First-principles data

Na2VO(P2O7) [P21/c] by r2SCAN+U -> nearest-neighbour P–O distance 1.50 angstrom, nearest-neighbour V–O distance 1.62 angstrom, nearest-neighbour Na–O distance 2.28 angstrom
orthorhombic Ba₃Pt [Cmmm, orthorhombic] by r2SCAN+rVV10 -> nearest-neighbour Ba–Pt distance 3.07 angstrom
monoclinic Au₄GaBi [C2/m, monoclinic] by DFT (r2SCAN) -> nearest-neighbour Au–Ga distance 2.56 angstrom, nearest-neighbour Au–Bi distance 2.89 angstrom
monoclinic K₃Sm₂AcSe₆ [C2/m, monoclinic] by r2SCAN+rVV10 -> nearest-neighbour Sm–Se distance 2.95 angstrom, nearest-neighbour Ac–Se distance 3.09 angstrom, nearest-neighbour K–Se distance 3.23 angstrom
cubic AcPu₂N₄ [Fd-3m, cubic] by DFT (r2SCAN) -> nearest-neighbour Pu–N distance 2.31 angstrom, nearest-neighbour Ac–N distance 2.51 angstrom
CeGd3S4 [C2/m] by DFT (r2SCAN) -> nearest-neighbour Gd–S distance 2.78 angstrom, nearest-neighbour Ce–S distance 2.87 angstrom
monoclinic Mg₄Cu₂Ga₃ [C2/m, monoclinic] by DFT (r2SCAN) -> nearest-neighbour Cu–Ga distance 2.51 angstrom, nearest-neighbour Mg–Cu distance 2.67 angstrom
rhombohedral BaPuBr₆ [R-3, rhombohedral] by r2SCAN+rVV10 -> nearest-neighbour Pu–Br distance 2.76 angstrom, nearest-neighbour Ba–Br distance 3.23 angstrom
Pa2O5H2 [Cmmm] by DFT (r2SCAN) -> nearest-neighbour spacing d(H–H) 0.74 angstrom, nearest-neighbour Pa–O distance 2.10 angstrom
tetragonal La₂IrCu₃Ga₄ [P-4m2, tetragonal] by DFT (r2SCAN) -> nearest-neighbour Cu–Ga distance 2.48 angstrom, nearest-neighbour Ir–Ga distance 2.49 angstrom, nearest-neighbour La–Cu distance 3.26 angstrom
Na2ZnSbH [P21/m] by DFT (r2SCAN) -> nearest-neighbour Zn–H distance 1.63 angstrom, nearest-neighbour Na–H distance 2.25 angstrom, nearest-neighbour Zn–Sb distance 2.60 angstrom
Fe2C [Pbcn] by DFT (r2SCAN) -> nearest-neighbour Fe–C distance 1.92 angstrom
teschemacherite (NH₄HCO₃) by r2SCAN+rVV10 -> nearest-neighbour H–O distance 1.02 angstrom, nearest-neighbour H–N distance 1.03 angstrom, nearest-neighbour C–O distance 1.26 angstrom
Na2PaPuSe4 [P2/m] by r2SCAN+rVV10 -> nearest-neighbour Pa–Se distance 2.89 angstrom, nearest-neighbour Pu–Se distance 2.95 angstrom, nearest-neighbour Na–Se distance 2.98 angstrom
orthorhombic Y₆Au₅Sn [Cmmm, orthorhombic] by DFT (r2SCAN) -> nearest-neighbour Y–Au distance 3.08 angstrom, nearest-neighbour Y–Sn distance 3.17 angstrom
tetragonal Nb₅Mo₄Mn [P4/mmm, tetragonal] by DFT (r2SCAN) -> nearest-neighbour Nb–Mn distance 2.76 angstrom, nearest-neighbour Nb–Mo distance 2.76 angstrom